Formula  Space group  System  Functional  Remark  Result
amorphous InGaZnO4 (cooled at 3 K/ps)  -  O atom (bonded to 1 In and 2 Ga; 3.08 Å from the defect) at an O vacancy holding one H (charge -1; as H on metal; the missing O was bonded to 3 In; nearest metals In at 1.6 Å, In at 2.1 Å, In at 2.2 Å, Ga at 2.9 Å and Ga at 3.5 Å)  LAK on r2SCAN geometries  such values missed their lab check; a learned potential made the glass; metals trap two of the electrons, and in HSE06 such forms are almost never as stable as charge +1  ¹⁷O quadrupole coupling C_Q (eQV_zz/h) 2.09 MHz
amorphous In-Ga-Zn-O (In:Ga:Zn = 4:2:3)  -  O atom (bonded to 1 In, 1 Ga and 1 Zn at 1.81 to 2.14 Å), defect-free, quenched sample 4  r2SCAN meta-GGA  such values missed their lab check; a learned potential made the glass  ¹⁷O quadrupole coupling C_Q (eQV_zz/h) 4.45 MHz; quadrupole asymmetry parameter η 0.72
Si  Fd-3m, no. 227  Co interstitial at the interstitial-type Frank partial dislocation, Burgers vector 1/3⟨111⟩, line along ⟨110⟩, fault plane (111), core structure: 5/7 ring, with every atom fourfold, one defect per 15.4 Å of line  r2SCAN meta-GGA  this method missed its lab check  defect–dislocation binding energy at EF = EV + 0.16 eV, positive for attraction 0.61 eV; defect–dislocation binding energy at EF = EV + 0.42 eV, positive for attraction 0.87 eV
amorphous gallium zinc oxide with an atomic Ga:Zn ratio of 5:1  -  Ga atom (bonded to 4 O at 1.80 to 1.92 Å), defect-free, quenched sample 1  r2SCAN meta-GGA  such values missed their lab check; a learned potential made the glass  ⁷¹Ga QCC (C_Q) 16.6 MHz; quadrupole asymmetry parameter η 0.66
K–Ti pair (neutral atoms, isolated)  -  lowest electronic state found, head-on collision, by centre-of-mass energy  scalar-relativistic LDA  not checked against measurements  minimum internuclear distance at a collision energy of 1000 eV 0.4773 Å; minimum internuclear distance at a collision energy of 3000 eV 0.3152 Å
surface step CH3I(ads) → CH3(ads) + I(ads) on CsCl-structured RuSi(110) with mixed Ru/Si termination  -  -  optB88-vdW//rev-vdW-DF2  the same calculation in rev-vdW-DF2 missed its lab check  activation energy from the adsorbed reactant 0.87 eV; transition-state energy relative to the gas-phase reactant 0.03 eV
gaseous WCl5(NH2)⁺  -  doublet, cation of: amidopentachlorotungsten  ωB97X-D3(BJ)  -  minimum center–ligand bond length r(W–Cl) 2.184 Å; largest W–Cl separation between centre and ligand 2.252 Å; r(W-N) 2.224 Å; minimum bond angle θ(Cl–W–Cl) 89 degrees; maximum Cl-W-Cl angle 165 degrees; minimum Cl-W-N angle 80 degrees
(0001) surface of β-Si3N4 with 6.0 OH and 6.0 NH groups per square nanometre  -  reaction Ru(tmm)(CO)3 → Ru(tmm)(CO)2* + CO (Ru(tmm)(CO)3 = tricarbonyl(trimethylenemethane)ruthenium) at a full inhibitor layer of (dimethylamino)trimethylsilane (bound by SiMe3(NMe2) + H* → SiC3H9* + C2H7N; 2.0 per nm²), less one molecule per cell,, 1.50 nm² cell  r2SCAN+rVV10  not checked against measurements; the slab has a lower form  reaction energy from the separated reactants to the adsorbed products 0.60 eV; reaction energy between isolated reactants and isolated products 0.77 eV
w-Al0.67Sc0.33N:B with B at 8.33% of cation sites  -  (0001) film at -1% biaxial strain, one quasi-random Al28Sc16B4N48 cell, uniform polarization reversal through the layered hexagonal structure  DFT-LDA  not checked against measurements  transition-state energy for polarization switching, relative to the initial polar state 197.0 meV per formula unit; ΔE between final and initial polarization states, E_final − E_initial, with dopants kept on their original sites 17.6 meV per formula unit
h-BN  P63/mmc, no. 194  Zn dopant on a B site  r2SCAN+rVV10  the spin is unsure  number of unpaired electrons per defect of charge +1 2; number of unpaired electrons per defect of charge 0 1; number of unpaired electrons per defect of charge -1 0.0
α-Al2O3  R-3c, no. 167  N dopant on an O site, charge +3, C1 symmetry, atom: the defect's N, with 2 O and 3 Al as neighbours  r2SCAN meta-GGA  the structure may be metastable in r2SCAN  ωE (stiffest axis, all other atoms clamped) 756 1/cm; Einstein-oscillator wavenumber ν̃_E for one atom vibrating along its second-stiffest axis in an otherwise rigid lattice 615 1/cm; single-atom vibrational frequency in the softest direction with all other atoms frozen 586 1/cm
non-crystalline HfO2 carrying 6.7 OH per nm² of surface  -  S atom (bonded to H and C, and to Hf of the surface) of intact adsorbed EtSH, coverage 0.84 per nm²  PBEsol ΔSCF on r2SCAN+rVV10 geometries  not checked against measurements; one small patch, and a learned potential made the glass  S 2p3/2 binding energy shift vs. S bound to H and C in gaseous EtSH -0.97 eV
Al-doped HfO2/SiO2 gate stack on Si(001)  -  Hf atom (bonded to 5 O at 1.99 to 2.14 Å; 2.6 Å into the amorphous HfO2 from the SiO2/HfO2 interface nearest the channel's lower face) in a stack  HSE06 ΔSCF  atoms' shifts narrowly missed their lab check; one small model of the interface; a final state kept from drawing electrons into an empty level; the frozen core made Hf's shifts 21% too large in test molecules  Hf 4f chemical shift from the average binding energy in the bulk-like region of the amorphous HfO2 -0.10 eV
a single Cu adatom on Co(0001) with In in a quarter of its top layer  -  -  r2SCAN+rVV10  not checked against measurements; the added element's arrangement is assumed  surface migration energy by the hopping mechanism, easiest direction 0.531 eV
amorphous In-Ga-Zn-O (In:Ga:Zn = 1:3:6)  -  O atom (bonded to 1 Ga and 3 Zn; 3.94 Å from the defect) at interstitial H (charge -1; as a hydroxyl; nearest metals Zn at 2.4 Å, Zn at 2.5 Å, Zn at 2.6 Å, Ga at 2.6 Å and Zn at 3.0 Å)  HSE06 on r2SCAN geometries  such values missed their lab check; a learned potential made the glass; metals trap two of the electrons, and in HSE06 such forms are almost never as stable as charge +1; includes a lasting rearrangement of the glass  ¹⁷O quadrupole coupling C_Q (eQV_zz/h) 1.71 MHz
Sn-doped monoclinic Hf0.5Zr0.5O2 (P21/c) with 18.8% of cation sites substituted  -  stress-free, one quasi-random Hf13Zr13Sn6O64 cell  r2SCAN+rVV10  not checked against measurements  pseudocubic short-axis length 5.123 Å; intermediate pseudocubic lattice constant 5.149 Å; long-axis lattice parameter of the pseudocubic cell 5.340 Å